Simulation summary

Crystal; Space group; System; Functional; Result; lab value
rhombohedral PdRaF6; R-3; temperature: 300; Boltzmann equation in r2SCAN; mean κ_lat at T = 300 K obtained by solving the phonon Boltzmann equation with r2SCAN force constants 2.41 W/m·K; -
rhombohedral CuAc2CsSeS3; R3m; -; r²SCAN; "ρ_calc 5.58 g/cm3; E_compound − E_competing phases 96 meV atom⁻¹; cohesive energy (E_coh) 4.70 eV/atom"; -
monoclinic AlSeCl; P2_1/m; -; HSE06; theoretical band gap 4.20 eV; -
tetragonal SiSeS; I4_122; -; r2SCAN+rVV10; "ρ_calc 3.19 g/cm3; E_compound − E_competing phases 29 meV atom⁻¹; cohesive energy (E_coh) 4.13 eV/atom"; SiSeS (phase not stated): density = 2.67 g/cm³ (orthorhombic, shock-synthesised, X-ray density)
monoclinic Ge2ICl3; Cm; gap: HSE06, wavelength: 589, thickness: 500; an independent-particle absorption spectrum (r2SCAN, shifted to HSE06's gap); "theoretical blueshift of the optical absorption onset from the electronic band gap 0.00 eV; birefringence at 589 nm 0.844"; -
alpha-Mg3Bi2; P-3m1; -; r2SCAN+rVV10; electron effective mass 0.18 m_e; -
tetragonal GaTlSe2; I4/mcm; -; r2SCAN+rVV10; total (electronic + ionic) dielectric constant 30.5; GaTlSe2 (C2/c): static permittivity = 16 (single crystal, along c, approximate, weakly dependent on temperature and frequency)
orthorhombic BiSF; P2_12_12_1; -; r2SCAN+rVV10; theoretical direct band gap 1.72 eV; -